DFT results

MoAgNi2 [Pmm2] / HSE / density of states within about 0.2 eV of the Fermi energy 0.674 states/eV per atom / average Fermi velocity 3.445 10⁵ m/s
VRh2Ir [P4/mmm] / HSE / density of states within about 0.2 eV of the Fermi energy 0.361 states/eV per atom / average Fermi velocity 6.571 10⁵ m/s
Fe2CoPtNi2 [P4mm], (110) in-plane biaxial strain of -0.8% / GGA-PBEsol / density of states within about 0.2 eV of the Fermi energy 0.990 states/eV per atom / spin polarization around the Fermi energy -58.97 % / maximum atom-resolved spin moment 2.689 μ_B / E(ε) − E(0) 1.196 meV atom⁻¹ / average in-plane stress (σxx + σyy)/2 (tensile > 0) -2.050 GPa
PtRhAl2 [I-4m2], at the lattice parameters of PtNiAl2 / vdW-DF / density of states within about 0.2 eV of the Fermi energy 0.441 states/eV per atom / average Fermi velocity 5.779 10⁵ m/s
Ru3As2 [P-3m1] / r²SCAN / density of states within about 0.2 eV of the Fermi energy 0.568 states/eV per atom
Mg3Ir2RhGa3 [P-62m] / r²SCAN / density of states within about 0.2 eV of the Fermi energy 0.352 states/eV per atom
V5Fe [P4/mmm] / GGA-PBEsol / density of states within about 0.2 eV of the Fermi energy 0.947 states/eV per atom / GH 65.85 GPa / E_VRH 179.5 GPa / elastic constant C11 332.0 GPa / elastic constant C12 175.5 GPa / elastic constant C13 152.3 GPa
SrTi2Pt2 [I4/mmm], on the lattice of SrZr2Pt2 / HSE / density of states within about 0.2 eV of the Fermi energy 0.587 states/eV per atom
Y4AsP2Se [P2/m], (001) in-plane biaxial strain of +0.75% / HSE / density of states within about 0.2 eV of the Fermi energy 0.199 states/eV per atom / E(ε) − E(0) 1.325 meV atom⁻¹ / average in-plane stress (σxx + σyy)/2 (tensile > 0) 1.223 GPa
Zr2Ir3Cd2 [R-3m] / HSEsol / density of states within about 0.2 eV of the Fermi energy 0.391 states/eV per atom
MgY2Al7 [P-4m2] / r²SCAN (remark: doubtful) / density of states within about 0.2 eV of the Fermi energy 0.405 states/eV per atom
ZrSnSe3Te [P3m1], at the lattice parameters of ZrPtSe3Te / HSE / density of states within about 0.2 eV of the Fermi energy 0.135 states/eV per atom